DFT results

When GdPd2Ga [Pnma] is calculated with r²SCAN, the formation enthalpy is -0.89 eV atom⁻¹. We ran r²SCAN+rVV10 on HgK6S4 [#186] and found that its ρ_calc is 2.87 g/cm3, its energy relative to the most stable decomposition products is -29 meV/atom and its E_coh per atom is 2.87 eV atom⁻¹.